Simulation summary

F/Si(100)-(2×1) (two F per dimer, one on each atom), one impact of a neutral 50 eV Ar atom, incident along the normal, on a line that passes 1.31 Å from Si 2.5 Å below the top and 0.63 Å from Si 3.9 Å below the top, slab at 0 K, depths below the host's highest atom, negative above it
functional: r2SCAN molecular dynamics
remark: one trajectory, not a mean
depth of the projectile (at 0.8 fs): -3.99 Å
depth of the projectile (at 5 fs): -3.34 Å
depth of the projectile (at 9.2 fs): -2.69 Å
depth of the projectile (at 13.4 fs): -2.04 Å
depth of the projectile (at 17.7 fs): -1.39 Å
depth of the projectile (at 21.9 fs): -0.74 Å

clean (100)-oriented tungsten surface, one impact of a neutral 8 eV He atom, incident along the normal, on a line that passes 1.36 Å from W at the top and 1.23 Å from W 1.5 Å below the top, slab at 0 K, depths below the host's highest atom, negative above it
functional: r2SCAN molecular dynamics
remark: one trajectory, not a mean
depth of the projectile (at 0.7 fs): -3.22 Å
depth of the projectile (at 4 fs): -2.57 Å
depth of the projectile (at 7.3 fs): -1.92 Å
depth of the projectile (at 10.8 fs): -1.27 Å
depth of the projectile (at 14.6 fs): -0.64 Å
depth of the projectile (at 19.1 fs): -0.08 Å

amorphous SiO$_{2}$ with 1.4 free OH groups per nm², one impact of a neutral 25 eV Ar atom, incident along the normal, on a line that passes 1.52 Å from O 3.6 Å below the top and 1.12 Å from O 6.3 Å below the top, slab at 0 K, depths below the host's highest atom, negative above it
functional: r2SCAN molecular dynamics
remark: one trajectory, not a mean; a learned potential made the glass
depth of the projectile (at 1.2 fs): -1.02 Å
depth of the projectile (at 7.1 fs): -0.37 Å
depth of the projectile (at 13 fs): 0.28 Å
depth of the projectile (at 19 fs): 0.92 Å
depth of the projectile (at 24.9 fs): 1.57 Å
depth of the projectile (at 31 fs): 2.22 Å

clean (111)-oriented platinum surface, one impact of a neutral 6.8 eV Xe atom, incident at 45° from the normal, on a line that passes 1.53 Å from Pt at the top and 1.54 Å from Pt at the top, slab at 0 K, depths below the host's highest atom, negative above it
functional: r2SCAN molecular dynamics
remark: one trajectory, not a mean
depth of the projectile (at 117.6 fs): -1.95 Å
depth of the projectile (at 134.5 fs): -1.89 Å
depth of the projectile (at 190.3 fs): -2.29 Å
depth of the projectile (at 243.3 fs): -2.98 Å
depth of the projectile (at 295.6 fs): -3.71 Å
depth of the projectile (at 348.1 fs): -4.42 Å